GeTiTe$_3$, 2D slab by HSE (remark: doubtful: a missing or small moment may come from starting with too little spin, or none) => work function Φ 4.3 eV
CaPdCd (space group Pnma), (100) surface, 10.8 Å film by r2SCAN+D3(BJ)-ATM => work function Φ 4.0 eV
Ba$_3$Al$_2$Sn$_2$, (100) surface slab, thickness ~11 Å, Ga replacing the outermost Al atoms by GGA-PBEsol => work function Φ 3.1 eV
Hf$_4$GaAsN$_2$ (space group P-6m2), (11-20) surface plane, 8.2 Å thick by MVS => work function Φ 3.5 eV
TaNiGe (space group Pnma), (001) surface, 7.1 Å film by r²SCAN => work function Φ 4.3 eV
BaRh$_2$In, (10-10) surface slab, ~12 Å thick, indexed on the ordered crystal's axes by HSE => work function Φ 2.9 eV
IrSnS$_4$ (space group C2/m), 2D slab, 2-layer slab by HSE12 => work function Φ 7.0 eV
Ti3SnC (space group P4/mbm), (100) surface, 11.8 Å film by OFR2 => work function Φ 2.9 eV